We ran WC on Cu2IrPt (Fm-3m) and found that its density of states within about 0.2 eV of the Fermi level is 1.685 states/eV per atom and its mean Fermi velocity is 2.454 10⁵ m/s. When PdCu (P3m1) is calculated with vdW-DF3-opt2, the density of states within about 0.2 eV of the Fermi level is 0.593 states/eV per atom and the mean Fermi velocity is 5.226 10⁵ m/s. We ran BLYP+D4+SOC on Li3FrS2 (P-3m1) and found that its elastic constant C13 is 6.31 GPa, its elastic constant C33 is 8.06 GPa, its elastic constant C44 is 6.21 GPa, its Poisson's ratio (Hill average) is 0.284, its longitudinal speed of sound in a polycrystal is 2.312 km/s and its transverse speed of sound in a polycrystal is 1.270 km/s. When VF5 (P4/n) is calculated with evGW@r2SCAN, the calculated band gap is 9.76 eV.